Simulation summary

r2SCAN predicts that BaPdPtSn₂ (100) in P4/nmm (top layer BaPdPtSn₂, then BaPdPtSn₂) has an electron work function of 3.7 eV.

r2SCAN predicts that Li₂Ca₃N₆ (131) in Pmma (top layer half a plane of Li, then 2 Ca) has an electron work function of 2.3 eV.

r²SCAN+rVV10 predicts that BaPdAs (10-10) in P-6m2 (top layer half a plane of Ba, then As) has an electron work function of 2.4 eV.

r2SCAN gives ZrCoBi (111) in F-43m (top layer Bi, then Co) an electron work function of 4.5 eV.

r2SCAN predicts that YMgGa (10-10) in P-62m (top layer Mg, then Ga) has an electron work function of 3.9 eV.

r2SCAN predicts that In₅S₇ (101) in C2/m (top layer S, then S and S) has an electron work function of 5.1 eV.

r2SCAN gives U₃Ni₄Si₄ (001) in Immm (top layer Ni, then Si) an electron work function of 4.3 eV.

r2SCAN gives CrB-type LaGa (110) (top layer La, then Ga) an electron work function of 2.2 eV.

r2SCAN predicts that epsilon-FeSi (111) in P2₁3 (top layer half a plane of Fe, then Si) has an electron work function of 4.5 eV.

r2SCAN gives MgTi₃N₄ (110) in Cmmm (top layer half a plane of MgTi, then 2 N) an electron work function of 3.9 eV.

r2SCAN predicts that TbPt₄In (111) in F-43m (top layer half a plane of In, then 3 Pt) has an electron work function of 4.6 eV.

r2SCAN gives the (0001) surface of La2Cu2GeSi in P-6m2 (ending in La over CuSi) an electron work function of 3.2 eV.

r2SCAN predicts that NbPd₆Au (101) in P4/mmm (top layer PdAu, then 2 Pd) has an electron work function of 4.9 eV.

r2SCAN gives La₅Si₄ (001) in P4₁2₁2 (top layer La, then Si) an electron work function of 2.6 eV.

r2SCAN gives orthorhombic CuSe (110) (top layer Cu, then 2 Cu) an electron work function of 5.2 eV.

r2SCAN predicts that half-Heusler MnPtSb (110) (top layer MnPtSb, then MnPtSb) has an electron work function of 4.6 eV.